{"compound": "Sc₃RuGa₂Al₃", "space_group": "P31m", "system": "Cd(Ga) center, 1 out of 6", "method": "DFT (PBEsol)", "electronic density of states near the Fermi level (within about 0.4 eV) [states/eV per atom]": 0.607}
{"compound": "Ga8TaTe7", "space_group": "Pm", "system": "middle pair", "method": "r²SCAN+D3(BJ)", "electronic density of states near the Fermi level (within about 0.4 eV) [states/eV per atom]": 0.286, "pair binding energy (negative = bound) [eV]": -0.961}
{"compound": "CsCl-type cobalt aluminide", "system": "Ni(Co) center, 1 out of 16", "method": "optB88-vdW", "electronic density of states near the Fermi level (within about 0.4 eV) [states/eV per atom]": 0.513}
{"compound": "SrMg6La5", "space_group": "C2/m", "system": "neutral Mg-on-La antisite (site 3 of 3), 24-atom cell", "method": "r²SCAN+SOC", "electronic density of states near the Fermi level (within about 0.4 eV) [states/eV per atom]": 1.008}
{"compound": "V2PtSi2", "space_group": "P4/mbm", "method": "vdW-DF-cx", "electronic density of states near the Fermi level (within about 0.4 eV) [states/eV per atom]": 0.766}
{"compound": "A15 Nb3Ge", "space_group": "Pm-3n", "system": "Mg substituting for Nb, 8.33% Mg", "method": "hybrid DFT (HSE06)", "electronic density of states near the Fermi level (within about 0.4 eV) [states/eV per atom]": 0.608}
{"compound": "YAg2Al2", "space_group": "Cmme", "method": "DFT (PBEsol)", "electronic density of states near the Fermi level (within about 0.4 eV) [states/eV per atom]": 0.506}
{"compound": "V₂PtNi₈", "space_group": "C2/m", "method": "vdW-DF3-opt2", "electronic density of states near the Fermi level (within about 0.4 eV) [states/eV per atom]": 1.149}
{"compound": "PtNi₂Si₃", "space_group": "R3m", "method": "optB88-vdW", "electronic density of states near the Fermi level (within about 0.4 eV) [states/eV per atom]": 0.412}
{"compound": "Ta2RhAl3", "space_group": "P63/mmc", "system": "Nb substituting for Ta, 1 in 12", "method": "DFT (PBEsol)", "electronic density of states near the Fermi level (within about 0.4 eV) [states/eV per atom]": 0.594}
{"compound": "NaTlSbCl₆", "space_group": "P312", "system": "Tlᵢ (q = 0) center, calculated in a cell of 27 atoms", "method": "DFT (LDA)", "electronic density of states near the Fermi level (within about 0.4 eV) [states/eV per atom]": 0.017}
{"compound": "T′-lanthanum cuprate", "space_group": "I4/mmm", "method": "vdW-DF", "electronic density of states near the Fermi level (within about 0.4 eV) [states/eV per atom]": 0.273}
{"compound": "Ti2AlN", "space_group": "P63/mmc", "system": "F substituting for N, 1 in 8", "method": "DFT (LDA)", "electronic density of states near the Fermi level (within about 0.4 eV) [states/eV per atom]": 0.475}
{"compound": "Hf₅IrNi₂", "space_group": "Fmmm", "method": "vdW-DF2", "electronic density of states near the Fermi level (within about 0.4 eV) [states/eV per atom]": 1.008}
{"compound": "Ir₈Cu₂Al₅Ga", "space_group": "Amm2", "method": "HISS", "electronic density of states near the Fermi level (within about 0.4 eV) [states/eV per atom]": 0.201}
{"compound": "LaRhPdSi2", "space_group": "I-4m2", "system": "neutral Si interstitial, 25-atom cell", "method": "r²SCAN+SOC", "electronic density of states near the Fermi level (within about 0.4 eV) [states/eV per atom]": 0.506}
{"compound": "MgY2Ga2", "space_group": "P4/mbm", "system": "neutral Y-on-Ga antisite, 30-atom cell", "method": "DFT (r2SCAN)", "electronic density of states near the Fermi level (within about 0.4 eV) [states/eV per atom]": 0.591}
{"compound": "antiperovskite tetracobalt nitride", "system": "Cd(Co) center (14-fold site), 12.5% Cd substitution", "method": "DFT (PBEsol)", "electronic density of states near the Fermi level (within about 0.4 eV) [states/eV per atom]": 1.125, "spin polarization near the Fermi level [%]": -48.17, "total magnetic moment per cell [μB]": 6.489, "largest on-site spin moment [μB]": 1.748}
{"compound": "Zr₅Cu₃", "space_group": "P4/mmm", "method": "optPBE-vdW", "electronic density of states near the Fermi level (within about 0.4 eV) [states/eV per atom]": 0.859}
{"compound": "CdBi2", "space_group": "I4122", "method": "hybrid DFT (HSE06)", "remark": "doubtful", "electronic density of states near the Fermi level (within about 0.4 eV) [states/eV per atom]": 0.213}
{"compound": "Ti8Co2PdSb4", "space_group": "C2", "system": "Ta substituting for Ti, 1 in 16", "method": "r²SCAN+SOC", "electronic density of states near the Fermi level (within about 0.4 eV) [states/eV per atom]": 0.844}
{"compound": "Hf₆RuIn₂", "space_group": "P6̄2m", "system": "Zn(In) center, 1 out of 6", "method": "DFT (PBEsol)", "electronic density of states near the Fermi level (within about 0.4 eV) [states/eV per atom]": 1.047}
{"compound": "WRu₂Zn", "space_group": "Fm3̄m", "system": "V(Zn) (q = 0) center, calculated in a cell of 32 atoms", "method": "hybrid DFT (HSE06)", "electronic density of states near the Fermi level (within about 0.4 eV) [states/eV per atom]": 0.219}
{"compound": "ordered Ta₀.₅Nb₀.₅C", "space_group": "R3m", "system": "O(C) center (site 2 of 8), 4.17% O substitution", "method": "DFT (r2SCAN)", "electronic density of states near the Fermi level (within about 0.4 eV) [states/eV per atom]": 0.318}